Simulation summary

## a-InGaZnO (In:Ga:Zn = 1:1:2), hydroxyl's O at an O vacancy holding two H (charge +2)
LAK on r2SCAN geometries results
remark: such values missed their lab check; a learned potential made the glass; some sites include a lasting rearrangement of the glass
average absolute ¹⁷O quadrupole coupling constant C_Q for 8 sites: 5.74 MHz
lowest absolute value of C_Q(¹⁷O) across 8 sites: 4.22 MHz
largest absolute ¹⁷O NQCC (C_Q) of 8 oxygen sites: 7.05 MHz
variability (1 SD) in the magnitude of the ¹⁷O QCC (C_Q) across 8 sites: 1.04 MHz

## a-InGaZnO (In:Ga:Zn = 1:1:4), hydroxyl's O at interstitial H (charge +1)
LAK on r2SCAN geometries results
remark: such values missed their lab check; a learned potential made the glass; most sites include a lasting rearrangement of the glass
average absolute ¹⁷O quadrupole coupling constant C_Q for 23 sites: 5.36 MHz
lowest absolute value of C_Q(¹⁷O) across 23 sites: 3.75 MHz
largest absolute ¹⁷O NQCC (C_Q) of 23 oxygen sites: 7.55 MHz
variability (1 SD) in the magnitude of the ¹⁷O QCC (C_Q) across 23 sites: 0.94 MHz
mean absolute ¹⁷O NQCC (C_Q) for the 4 sites with a first coordination shell of 1 Ga and 2 Zn: 5.20 MHz
mean absolute ¹⁷O NQCC (C_Q) for the 6 sites with a first coordination shell of 1 In and 2 Zn: 4.91 MHz

## In-Zn-O in the amorphous phase (In:Zn at. ratio 1:3), O atom (of those within 4 Å) whose 1s level changes most at an O vacancy (charge 0)
DFT (r2SCAN) results
remark: such values missed their lab check; a learned potential made the glass; most sites may ionize in a larger cell; some sites aren't minima in HSE06; some sites include a lasting rearrangement of the glass
average absolute ¹⁷O quadrupole coupling constant C_Q for 27 sites: 2.58 MHz
lowest absolute value of C_Q(¹⁷O) across 27 sites: 0.86 MHz
largest absolute ¹⁷O NQCC (C_Q) of 27 oxygen sites: 4.23 MHz
variability (1 SD) in the magnitude of the ¹⁷O QCC (C_Q) across 27 sites: 0.77 MHz
mean absolute ¹⁷O NQCC (C_Q) for the 3 sites with a first coordination shell of 2 In and 2 Zn: 3.27 MHz
mean absolute ¹⁷O NQCC (C_Q) for the 4 sites with a first coordination shell of 3 In and 1 Zn: 2.79 MHz

## a-InGaZnO (In:Ga:Zn = 2:1:1), O atom (of those within 4 Å) whose 1s level changes most at an O vacancy holding one H (charge -1; with two electrons trapped on metals)
HSE06 on r2SCAN geometries results
remark: such values missed their lab check; a learned potential made the glass; most sites may ionize in a larger cell; some sites aren't minima in HSE06; some sites include a lasting rearrangement of the glass; most sites are probably less stable than at charge +1
average absolute ¹⁷O quadrupole coupling constant C_Q for 34 sites: 4.17 MHz
lowest absolute value of C_Q(¹⁷O) across 34 sites: 1.17 MHz
largest absolute ¹⁷O NQCC (C_Q) of 34 oxygen sites: 6.36 MHz
variability (1 SD) in the magnitude of the ¹⁷O QCC (C_Q) across 34 sites: 1.35 MHz
mean absolute ¹⁷O NQCC (C_Q) for the 6 sites with a first coordination shell of 2 In and 1 Ga: 5.13 MHz
mean absolute ¹⁷O NQCC (C_Q) for the 3 sites with a first coordination shell of 2 In and 1 Zn: 4.96 MHz

## In-Zn-O in the amorphous phase (In:Zn at. ratio 1:2), O atom (of those within 4 Å) whose 1s level changes most at an O vacancy holding one H (charge -1; with two electrons trapped on metals)
LAK on r2SCAN geometries results
remark: such values missed their lab check; a learned potential made the glass; most sites may ionize in a larger cell; some sites include a lasting rearrangement of the glass; most sites are probably less stable than at charge +1
mean absolute ¹⁷O NQCC (C_Q) for the 6 sites with a first coordination shell of 1 In and 3 Zn: 2.41 MHz
mean magnitude of the nuclear quadrupole coupling constant C_Q of ¹⁷O over the 3 sites bonded to 4 Zn: 2.34 MHz

## amorphous In-Zn oxide (In:Zn = 2:1), hydroxyl's O at interstitial H (charge -1; with two electrons trapped on metals)
DFT (r2SCAN) results
remark: such values missed their lab check; a learned potential made the glass; most sites may ionize in a larger cell; some sites aren't minima in HSE06; most sites include a lasting rearrangement of the glass; most sites are probably less stable than at charge +1
average absolute ¹⁷O quadrupole coupling constant C_Q for 33 sites: 5.41 MHz
lowest absolute value of C_Q(¹⁷O) across 33 sites: 4.08 MHz
largest absolute ¹⁷O NQCC (C_Q) of 33 oxygen sites: 7.53 MHz
variability (1 SD) in the magnitude of the ¹⁷O QCC (C_Q) across 33 sites: 0.80 MHz
mean magnitude of the nuclear quadrupole coupling constant C_Q of ¹⁷O over the 6 sites bonded to 2 In: 5.56 MHz
mean absolute ¹⁷O NQCC (C_Q) for the 7 sites with a first coordination shell of 2 In and 1 Zn: 5.29 MHz

## amorphous In-Zn oxide (In:Zn = 5:1), hydroxyl's O at an O vacancy holding two H (charge +2)
LAK on r2SCAN geometries results
remark: such values missed their lab check; a learned potential made the glass; some sites include a lasting rearrangement of the glass
average absolute ¹⁷O quadrupole coupling constant C_Q for 7 sites: 5.56 MHz
lowest absolute value of C_Q(¹⁷O) across 7 sites: 3.80 MHz
largest absolute ¹⁷O NQCC (C_Q) of 7 oxygen sites: 6.57 MHz
variability (1 SD) in the magnitude of the ¹⁷O QCC (C_Q) across 7 sites: 1.16 MHz

## amorphous In-Ga oxide (In:Ga = 1:1), O atom (of those within 4 Å) whose 1s level changes most at interstitial H (charge -1)
HSE06 on r2SCAN geometries results
remark: such values missed their lab check; a learned potential made the glass; some sites include a lasting rearrangement of the glass; most sites probably have a lower form
mean absolute ¹⁷O NQCC (C_Q) for the 4 sites with a first coordination shell of 2 In and 2 Ga: 3.03 MHz
mean absolute ¹⁷O NQCC (C_Q) for the 5 sites with a first coordination shell of 3 In and 1 Ga: 2.94 MHz
mean absolute ¹⁷O NQCC (C_Q) for the 11 sites with a first coordination shell of 1 In and 2 Ga: 5.19 MHz

## a-InGaZnO (In:Ga:Zn = 1:2:1), O atom (of those within 4 Å) whose 1s level changes most at an O vacancy holding one H (charge +1)
DFT (r2SCAN) results
remark: such values missed their lab check; a learned potential made the glass; some sites include a lasting rearrangement of the glass
average of abs(C_Q) for oxygen-17 over the 3 sites where it is bound to 1 In, 1 Ga and 1 Zn: 5.83 MHz

## a-InGaZnO (In:Ga:Zn = 1:3:2), O atom (of those within 4 Å) whose 1s level changes most at interstitial H (charge -1)
DFT (r2SCAN) results
remark: such values missed their lab check; a learned potential made the glass; some sites aren't minima in HSE06; some sites include a lasting rearrangement of the glass; most sites probably have a lower form
average absolute ¹⁷O quadrupole coupling constant C_Q for 31 sites: 3.90 MHz
lowest absolute value of C_Q(¹⁷O) across 31 sites: 1.47 MHz
largest absolute ¹⁷O NQCC (C_Q) of 31 oxygen sites: 6.44 MHz
variability (1 SD) in the magnitude of the ¹⁷O QCC (C_Q) across 31 sites: 1.37 MHz
mean absolute ¹⁷O NQCC (C_Q) for the 8 sites with a first coordination shell of 2 Ga and 1 Zn: 5.29 MHz
mean absolute ¹⁷O NQCC (C_Q) for the 3 sites with a first coordination shell of 2 Ga and 2 Zn: 2.85 MHz

## a-InGaZnO$_{4}$ obtained at a quenching rate of 3 K ps⁻¹, O atom (of those within 4 Å) whose 1s level changes most at interstitial H (charge -1)
LAK on r2SCAN geometries results
remark: such values missed their lab check; a learned potential made the glass; most sites include a lasting rearrangement of the glass; most sites probably have a lower form
mean absolute ¹⁷O NQCC (C_Q) for the 5 sites with a first coordination shell of 1 In and 2 Ga: 4.82 MHz

## a-InGaZnO (In:Ga:Zn = 4:1:1), hydroxyl's O at interstitial H (charge +1)
HSE06 on r2SCAN geometries results
remark: such values missed their lab check; a learned potential made the glass; some sites aren't minima in HSE06; some sites include a lasting rearrangement of the glass
average absolute ¹⁷O quadrupole coupling constant C_Q for 30 sites: 5.00 MHz
lowest absolute value of C_Q(¹⁷O) across 30 sites: 2.89 MHz
largest absolute ¹⁷O NQCC (C_Q) of 30 oxygen sites: 6.75 MHz
variability (1 SD) in the magnitude of the ¹⁷O QCC (C_Q) across 30 sites: 1.02 MHz
mean magnitude of the nuclear quadrupole coupling constant C_Q of ¹⁷O over the 4 sites bonded to 2 In: 5.37 MHz
mean absolute ¹⁷O NQCC (C_Q) for the 4 sites with a first coordination shell of 2 In and 1 Ga: 5.16 MHz